Q: What does LAK on r²SCAN geometries give for a Ga atom (neighbours O at 1.90, 1.91 and 1.97 Å; nearest metal Zn at 2.87 Å; 4.04 Å from the defect) with the most spin in its sphere at an O vacancy holding one H (charge 0; as H on metal; the missing O was bonded to 2 Ga and 1 Zn; nearest metals Ga at 1.8 Å, Ga at 1.8 Å, Zn at 2.2 Å, Ga at 3.0 Å and Zn at 3.1 Å) in a-GaZnO (Ga:Zn = 2:1) (remark: not checked against measurements; a learned potential made the glass; the isotropic part lacks core polarization; this form is never the stable one in HSE06)?
A: The isotropic ⁶⁹Ga hyperfine coupling is 4285 MHz, the principal ⁶⁹Ga hyperfine value (smallest in size) is 4204 MHz, the principal ⁶⁹Ga hyperfine value (middle in size) is 4206 MHz and the principal ⁶⁹Ga hyperfine value (largest in size) is 4446 MHz.

Q: What does HSE06 on r²SCAN geometries give for a Ga atom (neighbours O at 1.80, 1.86 and 1.87 Å; nearest metal Zn at 2.62 Å; 2.28 Å from the defect) with the most spin in its sphere at an O vacancy holding one H (charge 0; as H on metal; the missing O was bonded to 2 Ga and 2 Zn; nearest metals Zn at 2.0 Å, Zn at 2.1 Å, Ga at 2.1 Å, Ga at 2.3 Å and Zn at 3.1 Å) in amorphous In-Ga-Zn oxide (In:Ga:Zn = 1:3:6) (remark: not checked against measurements; a learned potential made the glass; this method's Ga and In couplings were 30 to 70% too small in two measured radicals; the isotropic part lacks core polarization; this form is never the stable one in HSE06)?
A: The isotropic ⁶⁹Ga hyperfine coupling is 1436 MHz, the principal ⁶⁹Ga hyperfine value (smallest in size) is 1360 MHz, the principal ⁶⁹Ga hyperfine value (middle in size) is 1365 MHz and the principal ⁶⁹Ga hyperfine value (largest in size) is 1583 MHz.

Q: What does LAK on r²SCAN geometries give for a Ga atom (neighbours O at 1.82, 1.85, 1.88 and 1.88 Å; nearest metal Ga at 2.90 Å; 3.18 Å from the defect) at an O vacancy with one H 2.5 Å away (charge 0; as H on metal; the missing O was bonded to 3 Ga; the metals nearest to the vacant site are Ga at 1.8 Å, Ga at 1.8 Å, Ga at 2.5 Å, Ga at 3.1 Å and Ga at 3.4 Å) in non-crystalline Ga2O3 (remark: not checked against measurements; a learned potential made the glass; the isotropic part lacks core polarization; this form is never the stable one in HSE06)?
A: The isotropic ⁶⁹Ga hyperfine coupling is 89.0 MHz, the principal ⁶⁹Ga hyperfine value (smallest in size) is 84.0 MHz, the principal ⁶⁹Ga hyperfine value (middle in size) is 85.0 MHz and the principal ⁶⁹Ga hyperfine value (largest in size) is 97.0 MHz.

Q: What does HSE06 on r²SCAN geometries give for a Ga atom (neighbours O at 1.83, 1.84, 1.84 and 1.88 Å; nearest metal Ga at 2.77 Å; 2.72 Å from the defect) at an O vacancy holding one H (charge 0; as H on metal; the missing O was bonded to 2 In and 2 Zn; nearest metals Zn at 1.7 Å, Zn at 1.8 Å, Ga at 2.7 Å, In at 2.7 Å and Ga at 3.3 Å) in amorphous InGaZnO4 (cooled at 270 K/ps) (remark: not checked against measurements; a learned potential made the glass; it may ionize in a larger cell; this method's Ga and In couplings were 30 to 70% too small in two measured radicals; the isotropic part lacks core polarization; this form is never the stable one in HSE06)?
A: The isotropic ⁶⁹Ga hyperfine coupling is 97.0 MHz, the principal ⁶⁹Ga hyperfine value (smallest in size) is 93.0 MHz, the principal ⁶⁹Ga hyperfine value (middle in size) is 93.0 MHz and the principal ⁶⁹Ga hyperfine value (largest in size) is 106 MHz.